Calculated properties

Calculations on the band of the bend of OH bonded to Ga (the lower in wavenumber of 2 such; one mode per cell) on a-InGaZnO₄ terminated by OH at an areal density of 6.9 nm⁻² (1.2 nm² cell) with GGA-PBEsol (remark: not checked against measurements; one small patch, and a learned potential made the glass; rough, from few k-points) yield a sum of the two in-plane components of the infrared intensity per cell of 82 km/mol.

With rev-vdW-DF2, we obtain for Hacac adsorbed on Si-terminated PtSi(011) (axes b < a < c) (Hacac: acetylacetone (enol)) a shortest O-Si distance (adsorbate O, surface Si) of 1.68 Å, a shortest C-Si distance (adsorbate C, surface Si) of 1.99 Å, a maximum C–C bond distance in the adsorbate of 1.52 Å and a longest C-O bond length in the adsorbate of 1.42 Å.